| Formula | Symmetry | Method | Volume [Å³ per atom] |
|---|---|---|---|
| Cs3BiAs6Se12 | P-3 | PBEsol | 31.3 |